First-principles data

Q: What does optB88-vdW give for Ag2 S1 Se1 Sn1 Te1 in Cc (remark: doubtful: it includes the strain energy of another functional's geometry)?
A: The ΔH$_{mix}$ relative to Ag$_{2}$SnSe$_{2}$Te (Cmc21) and Ag$_{2}$SnS$_{2}$Te (Cmc21) is -0.922 meV/atom.

Q: What does r²SCAN give for MgZnO2 in P-3m1 (+1% uniaxial strain along [0001])?
A: The theoretical bandgap is 2.54 eV.
Experiment gives Mg0.5Zn0.5O (alloy) a band gap of 4.5 eV (film, metastable solid solution).

Q: What does r²SCAN+D3(BJ) give for Pt$_{2}$Se$_{3}$Te in P3m1 (at 2 GPa)?
A: The average volume per atom is 20.7 Å^3/atom.

Task: estimate the LDA result for Hg$_{4}$S$_{2}$SeTe in C2/m (fixed Pb$_{4}$S$_{2}$SeTe cell) (remark: doubtful: a control may not isolate what it is meant to, or may not be quite as described).
Answer: density of states within about 0.2 eV of the Fermi energy 0.434 states/eV per atom

Task: estimate the GGA-PBEsol result for KAgO$_{2}$ in C2/c (+1% (001) biaxial strain).
Answer: static dielectric constant 6.5

Q: What does r²SCANh give for ScBiS$_{2}$ in P1?
A: The theoretical bandgap is 0.64 eV.

Task: estimate the HSE result for Ir4Ni in R-3m (-1% biaxial strain in the (0001) plane).
Answer: average volume per atom 13.2 Å^3/atom

Task: estimate the GGA-PBEsol result for Ta$_{4}$NbW in C2/m (-0.8% (010) biaxial strain).
Answer: density of states within about 0.2 eV of the Fermi energy 1.107 states/eV per atom, E(ε) − E(0) 2.070 meV/atom and average in-plane stress (tensile positive) -2.434 GPa

Task: estimate the PET-MAD-S 1.6 (machine-learned potential) result for TlInSeCl6 in I-4.
Answer: E$_{f}$ -0.77 eV per atom

Q: What does MACE-MPA-0 (machine-learned potential) give for Rh$_{2}$ZnAl in P4/mmm?
A: The average volume per atom is 13.7 Å^3/atom.

Task: estimate the PBEsol+D3(BJ) result for Na$_{2}$CdI$_{4}$ in Cmmm.
Answer: hole eff. mass (directional harmonic avg.) 0.994 m₀, VRH shear modulus G 9.85 GPa, polycrystalline Young's modulus (Hill) 24.56 GPa, Voigt-Reuss-Hill Poisson ratio ν$_{VRH}$ 0.247 and polycrystalline longitudinal sound velocity 2.466 km/s

Task: estimate the LDA result for Hf$_{3}$WN$_{4}$ in Cmmm.
Answer: density of states within about 0.2 eV of the Fermi energy 0.298 states/eV per atom

Q: What does optPBE-vdW give for Ti$_{2}$Zn in P$\bar{6}$2m?
A: The density of states within about 0.2 eV of the Fermi energy is 1.459 states/eV per atom.

Q: What does r²SCAN give for PtNi$_{4}$Al$_{5}$ in P4/mmm?
A: The phonon-induced electrical resistivity parallel to the basal plane at 300 K is 10.01 micro-ohm cm, the phonon-induced electrical resistivity in the c direction at 300 K is 14.80 micro-ohm cm, the total EPC strength λ is 0.631 and the electron mean free path λ (300 K) is 11.94 nm.

Q: What does GGA-PBEsol give for Zn$_{4}$OTe$_{3}$ in P$\bar{4}$3m (+1.5% (001) biaxial strain)?
A: The E(ε) − E(0) is 1.669 meV/atom and the average in-plane stress (tensile positive) is 0.874 GPa.

Task: estimate the HISS result for La$_{4}$Y$_{2}$SnSiC$_{2}$ in I4/mmm.
Answer: theoretical bandgap 0.00 eV

Q: What does LDA give for CsIrSe$_{2}$ in P6$_{3}$/mmc?
A: The average volume per atom is 23.8 Å^3/atom.

Task: estimate the r²SCAN result for RbCu$_{2}$VS$_{4}$ in Ama2.
Answer: softest optical mode frequency at q = 0 (negative if unstable) 48.49 1/cm

Task: estimate the LDA (VWN) result for K$_{2}$MgCdSb$_{2}$ in P$\bar{4}$m2.
Answer: theoretical minimum direct band gap 0.325 eV

Q: What does LDA give for BaMg$_{4}$Sn$_{2}$Si in P4/mmm?
A: The average volume per atom is 25.1 Å^3/atom.

Task: estimate the r²SCAN result for Ga$_{5}$N$_{4}$As in Imm2 (fixed Al$_{5}$N$_{4}$As cell).
Answer: theoretical bandgap 0.00 eV

Task: estimate the r²SCAN result for HfZrO4 in I41/a.
Answer: VRH shear modulus G 68.23 GPa, polycrystalline Young's modulus (Hill) 183.5 GPa, highest phonon frequency at q = 0 for the cell used in the calculation 718.9 1/cm, ΔH$_{mix}$ relative to HfO$_{2}$ (P42/nmc) and ZrO$_{2}$ (P42/nmc) 0.851 meV/atom, Voigt-Reuss-Hill Poisson ratio ν$_{VRH}$ 0.345 and polycrystalline longitudinal sound velocity 5.891 km/s

Q: What does LDA give for Sr2MgBN3 in P4/mmm?
A: The hole eff. mass (directional harmonic avg.) is 0.903 m₀.

Task: estimate the r²SCAN result for SrSn4SeS4 in Imm2 (remark: doubtful: the cell and its end members may not have kept one structure).
Answer: ΔH$_{mix}$ relative to SrSn$_{4}$Se$_{5}$ (Immm) and SrSn$_{4}$S$_{5}$ (Immm) -2.061 meV/atom

Task: estimate the vdW-DF-cx result for SiGe in P$\bar{3}$m1.
Answer: theoretical bandgap 0.00 eV
In the lab, Si0.5Ge0.5 (alloy, amorphous) shows an optical gap of 1.45 eV (film, hydrogenated a-Si,Ge:H, about 50 at.% Ge, glow discharge, Tauc plot).

Task: estimate the r²SCAN result for Ga$_{4}$In$_{2}$PSb$_{5}$ in P3m1.
Answer: lattice parameter a 4.362 Å, c-axis lattice parameter 21.45 Å, mass density 5.396 g/cm³, mean NN distance 2.628 Å, min. Sb–1NN distance 2.645 Å and longest Sb–neighbour distance in the first coordination sphere 2.813 Å

Q: What does GGA-PBEsol give for AlPS$_{3}$Se in P1 (+1.6% (001) biaxial strain)?
A: The E(ε) − E(0) is 0.710 meV/atom and the average in-plane stress (tensile positive) is 0.311 GPa.

Task: estimate the HSE result for CdBe$_{4}$S$_{2}$Se$_{3}$ in Imm2 (under uniaxial strain of +3% in the [010] direction, other dimensions fixed).
Answer: theoretical minimum direct band gap 3.116 eV

Q: What does LDA give for rhodium(III) bromide (RhBr$_{3}$) in C2/m (at 1 GPa) (remark: without LO-TO splitting)?
A: The ω$_{max}$(Γ) is 271 1/cm.

Task: estimate the TASK result for SrGa$_{2}$SiN$_{4}$ in I$\bar{4}$2m (fixed CaGa$_{2}$SiN$_{4}$ cell).
Answer: theoretical minimum direct band gap 2.914 eV

Q: What does HISS give for CuHg$_{2}$AlSe$_{2}$S$_{2}$ in Fmm2?
A: The CBM effective mass is 0.15 m₀.

Task: estimate the HSE result for BNbO4 in F-43m (+2% biaxial strain in the (001) plane, other dimensions held).
Answer: theoretical bandgap 5.81 eV